Computed values

r²SCAN shifted to the HSE06 gap predicts that Ba2O(OH)2 (C2/m, #12) has a refractive index at 589 nm (along c) of 1.79, a refractive index at 589 nm (perpendicular to the bc plane) of 1.84 and a refractive index at 589 nm (along b) of 1.84.
r2SCAN gives ScNiRhSi2 (I-4m2, #119) an electrons per atom (filled shells, Sc 3d) of 1.9, a band centre from the Fermi level (filled shells, Sc 3d) of -2.30 eV, an electrons per atom (filled shells, Ni 3d) of 8.9, a band centre from the Fermi level (filled shells, Ni 3d) of -2.55 eV, an electrons per atom (filled shells, Rh 4d) of 8.4 and a band centre from the Fermi level (filled shells, Rh 4d) of -3.68 eV.